PBEsol predicts that La₂NiGe₃ (lanthanum nickel germanide) (#25) has a vL (polycrystal) of 4.690 km s⁻¹, a polycrystalline transverse sound velocity of 2.708 km s⁻¹ and a θD from elastic constants of 321.8 K. HISS predicts that Y6SnGeC2 (Fm-3m) has a vL (polycrystal) of 5.854 km s⁻¹, a polycrystalline transverse sound velocity of 3.650 km s⁻¹ and a θD from elastic constants of 423.1 K. PET-OMat-S (machine-learned potential) gives the Ba-Sr-Pd-Ag compound BaSrPdAg (#216) a vL (polycrystal) of 2.881 km s⁻¹, a polycrystalline transverse sound velocity of 1.504 km s⁻¹ and a θD from elastic constants of 160.4 K. PET-OMat-S+D3(BJ) (machine-learned potential) gives NbRuP (niobium ruthenium phosphide) (#216) a vL (polycrystal) of 6.338 km s⁻¹, a polycrystalline transverse sound velocity of 3.095 km s⁻¹ and a θD from elastic constants of 408.4 K. PBEsol predicts that the Ta-Ti-W compound TaTiW₈ (#2) has a vL (polycrystal) of 5.042 km s⁻¹, a polycrystalline transverse sound velocity of 2.643 km s⁻¹ and a θD from elastic constants of 350.9 K. PBEsol gives ZnPt₂Si₂ (zinc platinum silicide) (#12) a vL (polycrystal) of 4.760 km s⁻¹, a polycrystalline transverse sound velocity of 2.382 km s⁻¹ and a θD from elastic constants of 316.6 K. PBEsol gives the Mn-Co-In compound Mn₂Co₃In (#65) a vL (polycrystal) of 5.924 km s⁻¹, a polycrystalline transverse sound velocity of 3.188 km s⁻¹ and a θD from elastic constants of 460.4 K. PBEsol predicts that RbLiCdSeS (#20) has a vL (polycrystal) of 3.147 km s⁻¹, a polycrystalline transverse sound velocity of 1.706 km s⁻¹ and a θD from elastic constants of 194.2 K.